With r2SCAN meta-GGA, we obtain for the recoil ejection of H from the surface of HF-modified H-Si(110) (originally one H on each top Si, 3.2 HF/nm² added) (kick along the outward normal to the H atom, which has 1 H-Si bond to the surface and lies 0.03 Å below the highest atom, 1.25 nm² cell at 0 K) (remark: Bader's method divides the host's own bonds unreliably) a mean partial charge from Bader analysis on the silicon attached to it before momentum transfer of 2.02 e.